Task: estimate the DD-r²SCANH result for C3Cl3N3 in C2/c (at 8 GPa).
Answer: calculated VBM–CBM gap 5.88 eV

Q: What does PET-OMat-S (machine-learned potential) give for Mo3MnIr4 in Cmmm?
A: The bulk modulus B is 239 GPa.

Task: estimate the r²SCAN result for Co5Ga4Al in P4/mmm (uniaxially strained by +1.5% along [110], zero transverse strain).
Answer: average nearest-neighbour interatomic distance 2.458 Å, d_min(Co–first shell) 2.453 Å and maximum first-shell bond length around cobalt 2.489 Å

Task: estimate the TM result for Cu2Se3 in Immm (remark: doubtful: it includes the strain energy of another functional's geometry).
Answer: ΔEf 0.12 eV per atom

Q: What does r²SCAN give for Pb4CdS2Te3 in Cm?
A: The conduction-band effective mass is 0.26 mₑ.

Q: What does HSE06 give for Chevrel-phase Mo3S4 (-0.75% uniaxial strain parallel to [1-100])?
A: The calculated VBM–CBM gap is 0.00 eV.
In experiments on unstrained Mo3S4 (Mo6PbS8 type, R-3), the band gap is 0 eV (a metal, no gap).

Q: What does PBEsol give for Ag5F4I in I4/m (+0.75% biaxial strain in the (001) plane)?
A: The cell volume per atom is 16.9 Å3/atom.

Q: What does r²SCAN give for Li3CrH6 in C2/m?
A: The shear modulus (VRH average) is 20.49 GPa, the polycrystalline Young's modulus (Hill) is 52.67 GPa, the largest atomic spin magnetic moment is 2.719 Bohr magnetons, the polycrystalline Poisson's ratio ν (Hill average) is 0.286, the polycrystalline longitudinal elastic wave velocity vl is 6.604 km s⁻¹ and the shear sound speed (polycrystalline) is 3.618 km s⁻¹.

Task: estimate the PET-OMat-S (machine-learned potential) result for RuAgF6 in R-3 (+1.2% uniaxial strain along [0001]).
Answer: cell volume per atom 16.5 Å3/atom

Q: What does PET-OMat-S (machine-learned potential) give for Ta4AlW5 in P4/mmm?
A: The lowest optical phonon frequency at Γ (imaginary shown as negative) is 43.94 cm^-1.

Task: estimate the PBEsol result for TaAu3 in P-6m2.
Answer: elastic stiffness c13 142.1 GPa, elastic stiffness c33 278.3 GPa, elastic stiffness c44 39.66 GPa, polycrystalline Poisson's ratio ν (Hill average) 0.400, polycrystalline longitudinal elastic wave velocity vl 3.525 km s⁻¹ and shear sound speed (polycrystalline) 1.437 km s⁻¹

Task: estimate the PET-OMAD-S (machine-learned potential) result for hexagonal-diamond Ge (ε_biax = +4.5% in the (11-20) plane).
Answer: strain energy per atom 36.23 meV/atom and average in-plane stress (tensile positive) 5.285 GPa

Q: What does HSE03 give for YPd2Mg3 in P6/mmm?
A: The bulk modulus B is 71 GPa.

Task: estimate the LDA result for C5H12O4 in I-4 (at 8 GPa).
Answer: reciprocal of the direction-averaged inverse hole effective mass 1.843 mₑ

Q: What does PBEsol+D3(BJ) give for alpha-tetrathiafulvalene (C6H4S4) in P2_1/c?
A: The calculated Eg^dir is 1.155 eV.

Q: What does mBEEF give for GdH3 in P6_3/mmc ((0001) in-plane biaxial strain of +2%, no out-of-plane cell relaxation)?
A: The electronic density of states near the Fermi level (within about 0.2 eV) is 0.016 states/eV per atom, the largest atomic spin magnetic moment is 6.846 Bohr magnetons, the strain energy per atom is 4.971 meV/atom and the average in-plane stress (tensile positive) is 4.111 GPa.